{"formula": "α-cristobalite SiO2(101) with 4.9 OCH3 per nm²", "case": "band of the antisymmetric deformation of CH3 bonded to O (mixed with the umbrella of CH3 bonded to O; 16 modes per cell), 1.6 nm² cell", "xc": "DFT-PBEsol", "remark": "not checked against measurements; rough, from few k-points", "infrared intensity (per cell, summed over both in-plane directions) [km/mol]": 84}
{"formula": "H:Si(001)-2×1", "case": "band of the bend of H bonded to two Si (the lower in wavenumber of 2 such; one mode per cell) at the reacting site after the step H* + H* → H2(g) (with both atoms from the first of two neighbouring top atoms that aren't dimerised (SiH-H and SiH-H); each site atom also has an outer H), 2.4 nm² per periodic cell", "xc": "r²SCAN+rVV10", "remark": "not checked against measurements; this method's intensities are noisy on Si and Ge, and weak ones by twofold or more; the product may have lower forms", "infrared intensity (per cell, field normal to the surface) [km/mol]": 0.1}
{"formula": "(0001)-oriented β-Si3N4 with 6.0 NH2 and 6.0 NH surface species per nm²", "case": "band of the N-H stretch of weakly hydrogen-bonded NH bonded to two Si (one mode per cell) at the reacting site before the step N-H* + SiMe2(NMe2)2 → N-SiMe(NMe2)2* + CH4, 1.5 nm² per periodic cell", "xc": "DFT-PBEsol", "remark": "not checked against measurements; rough, from few k-points", "infrared intensity (per cell, summed over both in-plane directions) [km/mol]": 420}